Task: estimate the band alignment in G0W0 (on r2SCAN's bands) result for the (01-12) facet of lead zinc fluoride (PbZnF6) in R-3, #148.
Answer: EA (G0W0) 6.83 eV

Task: estimate the G₀W₀@r2SCAN, with the vacuum from r2SCAN result for the (110) zincblende BePo surface.
Answer: EA (G0W0) 3.03 eV and E_vac − E_VBM (G0W0, lowest-energy surface) 5.70 eV

Q: What does band alignment in G0W0 (on r2SCAN's bands) give for the (110) facet of lanthanum gallium oxide (La3GaO6) in Cmc21, #36?
A: The EA (G0W0) is 0.01 eV.

Task: estimate the band alignment in G0W0 (on r2SCAN's bands) result for the (100) facet of calcium tin oxide (Ca3Sn2O7) in Cmc21, #36.
Answer: EA (G0W0) 1.37 eV

Task: estimate the G₀W₀@r2SCAN, with the vacuum from r2SCAN result for the (0001) Li2O6SnTe surface in P-31c, #163.
Answer: EA (G0W0) 3.02 eV and E_vac − E_VBM (G0W0, lowest-energy surface) 8.56 eV

Task: estimate the band alignment in G0W0 (on r2SCAN's bands) result for the (001) scheelite-type BaO4W surface in I41/a, #88.
Answer: EA (G0W0) 1.33 eV

Q: What does G₀W₀@r2SCAN, with the vacuum from r2SCAN give for the (010) facet of barium aluminum hydride (BaAlH5) in Pmn21, #31?
A: The EA (G0W0) is 2.75 eV and the E_vac − E_VBM (G0W0, lowest-energy surface) is 8.11 eV.

Task: estimate the G₀W₀@r2SCAN, with the vacuum from r2SCAN result for the (111) facet of calcium hafnium oxide (Ca2HfO4) in Pbam, #55.
Answer: EA (G0W0) 0.28 eV and E_vac − E_VBM (G0W0, lowest-energy surface) 6.57 eV

Task: estimate the G₀W₀@r2SCAN, with the vacuum from r2SCAN result for the (110) MgO6Sr2Te surface in C2/m, #12 (remark: about 2.2 eV more on a face of like energy).
Answer: EA (G0W0) 0.60 eV and E_vac − E_VBM (G0W0, lowest-energy surface) 6.21 eV

Q: What does G₀W₀@r2SCAN, with the vacuum from r2SCAN give for the (111) surface of Sr2TiO4 in Pbam (remark: the crystal distorts in a learned potential)?
A: The EA (G0W0) is 0.06 eV and the E_vac − E_VBM (G0W0, lowest-energy surface) is 4.79 eV.

Task: estimate the G₀W₀@r2SCAN, with the vacuum from r2SCAN result for the (011) surface of PON in I212121 (remark: about 0.6 eV less on a face of like energy).
Answer: EA (G0W0) 2.85 eV and E_vac − E_VBM (G0W0, lowest-energy surface) 10.91 eV

Task: estimate the G₀W₀@r2SCAN, with the vacuum from r2SCAN result for the (110) facet of samarium gallium oxide (Sm3GaO6) in Cmc21, #36 (remark: 4f levels left out).
Answer: EA (G0W0) 0.72 eV and E_vac − E_VBM (G0W0, lowest-energy surface) 6.56 eV